Calculated properties

cubic mercury(I) iodide (space group F-43m) by rSCAN (remark: doubtful: it includes the strain energy of another functional's geometry) -> relative energy E_rel (reference: I4/mmm structure) 371.9 meV atom⁻¹
orthorhombic NiMnGe, +3.6% uniaxial strain along [010], other dimensions held by GGA-PBE (remark: doubtful) -> tension-positive uniaxial stress 6.678 GPa
Ta2NbC3 (space group I4/mmm) by PET-OMat-S (machine-learned potential) (remark: without LO-TO splitting) -> top zone-centre optical mode 600 cm-1
niobium ditelluride, nanosheet by GGA-PBEsol -> DOS near EF (about ±0.2 eV) 1.060 states/eV per atom